Computed values

Formula; System; Functional; Remark; ΔE_seg of the lowest-energy segregation site vs. the most stable bulk Rh site (negative = favourable) [eV]
Ag at the (221)[1-10] Σ9 STGB of fcc Rh; 1.15 solute atoms per nm²; RPBE; the same calculation in r2SCAN missed its lab check; -0.32